Computed values

* CsK₄CuO₂Se [P4/mmm], fluorine incorporated on the oxygen sublattice, substitution level 1/8: HSE06+SOC calculated largest spacing between adjacent energy levels near the Fermi level 1.764 eV, net μ_spin per cell 0.998 μ_B, max. atomic spin moment ms 0.118 μ_B, largest absolute orbital contribution to an atom's magnetic moment 0.000 μ_B
* low-pressure magnesium boron nitride, copper incorporated on the boron sublattice, substitution level 1/6: B3PW91 calculated largest spacing between adjacent energy levels near the Fermi level 1.909 eV, net μ_spin per cell 2 μ_B, max. atomic spin moment ms 0.444 μ_B
* Ca4Sn3GeN8 [R-3m], neutral He interstitial, 32-atom cell: DD-RSH-CAM calculated largest spacing between adjacent energy levels near the Fermi level 2.909 eV, calculated E_LUMO − E_HOMO 2.909 eV
* Pb4SnSeTe4 [R-3m], Ge substituting for Sn, 1 in 4: r2SCAN+rVV10 calculated largest spacing between adjacent energy levels near the Fermi level 0.610 eV, calculated E_LUMO − E_HOMO 0.610 eV
* ordered GaP₀.₅Sb₀.₅ [P1], neutral vacant gallium site (site 5 of 6), calculated in a cell of 24 atoms: PBEsol calculated largest spacing between adjacent energy levels near the Fermi level 0.235 eV, calculated E_LUMO − E_HOMO 0.000 eV
* TiS3 [P21/m], Te substituting for S (site 2 of 3), 1 in 24: HSE06+D3(BJ) calculated largest spacing between adjacent energy levels near the Fermi level 1.116 eV, calculated E_LUMO − E_HOMO 1.116 eV; vs expt.: undoped TiS3 (P21/m): band gap 1.3 eV
* SrTiO₃ (STO) [Imma]: r2SCAN+rVV10 calculated largest spacing between adjacent energy levels near the Fermi level 2.325 eV, calculated E_LUMO − E_HOMO 2.325 eV; vs expt.: SrTiO3 (perovskite): band gap 3.2 eV (approximate value)
* ordered Mg₀.₂₅Cd₀.₇₅Te [Pmm2]: DD-r2SCANH calculated largest spacing between adjacent energy levels near the Fermi level 2.363 eV, calculated E_LUMO − E_HOMO 2.363 eV